Compound & Space group & Case & Theory & Remark & Result \\
\hline
AlN$_2$Sc & P3m1 & (11$\bar{2}$0) face, t$_{film}$ = 8.3 Å & DFT-PBEsol & - & conduction band minimum below the vacuum level 2.2 eV \\
BrMo$_2$S$_7$Zr$_2$ & Pm & small pair separation & PBE+D3(BJ) & - & E$_{int}$ of the pair (< 0 for attraction) 0.048 eV \\
zincblende aluminum phosphide & - & - & DFT-PBEsol & - & volume 20 Å3/atom \\
GeSi$_5$Sn$_2$ & Pm & - & DFT-PBE & - & calculated band gap E$_g$ 0.3 eV \\
SSe$_2$TeZn$_4$ & I$\bar{4}$2m & (100) face, t$_{film}$ = 5.7 Å & HSE06@PBE & - & calculated band gap E$_g$ 3.1 eV \\
vacancy-ordered double perovskite rubidium hexachloropalladate & - & (111) face, t$_{film}$ = 22.8 Å & DFT-PBEsol & - & conduction band minimum below the vacuum level 5.4 eV \\
tin carbide & C2/m & - & DFT-PBE & - & mean density of states in a window of roughly ±0.4 eV centred on E$_F$ 0.147 states/eV per atom \\
WMoS2Se2 & Pm & - & PBE+D3(BJ) & - & volume 19 Å3/atom \\
WSSe & R3m & - & PBE+D3(BJ) & - & unit-cell parameter a 3.218 Å; c-axis lattice parameter 18.53 Å; ρ 8.840 g/cm³; mean nearest-neighbor separation 2.451 Å; average interlayer spacing 6.178 Å \\
Au$_3$Bi$_2$PtSn$_2$ & P3m1 & - & PET-MAD-S 1.6 (machine-learned potential) & - & bulk modulus B$_0$ 82 GPa \\
AlGa$_5$N$_6$ & P31m & (10$\bar{1}$0) face, t$_{film}$ = 9.5 Å & vdW-DF-C09 & doubtful: it includes the strain energy of another functional's geometry & E$_{surf}$ 2.1 J/m2 \\
KNaO$_3$Te & P3 & - & MACE-MPA-0 (machine-learned potential) & - & volume 18 Å3/atom \\
Al$_4$BaGe$_3$SiZr & Pm & - & MACE-MPA-0 (machine-learned potential) & - & volume 22 Å3/atom \\
MoFeCuMg & P4mm & (110) surface, 3.7 Å film & DFT-PBEsol & - & E$_{surf}$ 1.6 J/m2 \\
Se$_2$SnZn & R3m & two-dimensional (2D) nanosheet, 2L & PBE+D3(BJ) & - & mean nearest-neighbor separation 2.562 Å; thickness t measured between outermost atomic centres 12.74 Å; average interlayer spacing 7.863 Å \\
AgCCd$_2$Cl & Pm & neutral $\mathrm{Vac_{Cl}}$ center, 30-atom supercell, referenced to the pure elements & DFT-r2SCAN & doubtful: it includes the strain energy of another functional's geometry & defect formation energy 2.6 eV \\
alpha-beryllium chloride & Ibam & $\mathrm{Te_{Cl}}$ center, doped with 5% tellurium & HSE06@PBE & - & calculated width of the largest electronic gap close to E$_F$ 3.862 eV; calculated energy gap between occupied and unoccupied states 1.934 eV; total spin moment per cell 1 Bohr magnetons; largest atomic spin magnetic moment 0.374 Bohr magnetons \\
PtNiGeSi & P21/m & - & r²SCAN+rVV10 & - & mean density of states in a window of roughly ±0.2 eV centred on E$_F$ 0.341 states/eV per atom \\
N$_3$Nb$_2$V & P$\bar{6}$2m & - & DFT-PBEsol & - & volume 10 Å3/atom \\
Ga$_4$S$_2$SeTe & R3m & neutral $\mathrm{Vac_{Se}}$ center, 32-atom supercell, referenced to the pure elements & PET-OMat-S (machine-learned potential) & doubtful: it includes the strain energy of another functional's geometry & defect formation energy 2.5 eV \\
B2 TiZn & - & neutral $\mathrm{Vac_{Ti}}$ center, 32-atom host supercell & DFT-PBEsol & - & mean outward NN displacement Δr around the defect -0.172 Å; maximum atomic displacement in the host lattice 0.172 Å \\
CoNi2Ge6 & Immm & - & DFT-PBE & - & ΔE$_f$ -0.2 eV per atom \\
CNTiV & P4/mmm & - & WC & - & mean density of states in a window of roughly ±0.2 eV centred on E$_F$ 0.524 states/eV per atom; average Fermi velocity 4.786 10⁵ m/s \\
GeSi$_3$ & Cmcm & $\mathrm{Co_{Si}}$ center (next to 1 Ge and 3 Si), substitution level 1/24 & DFT-PBE & doubtful: it includes the strain energy of another functional's geometry & substitution energy E$_{sub}$ 1.5 eV \\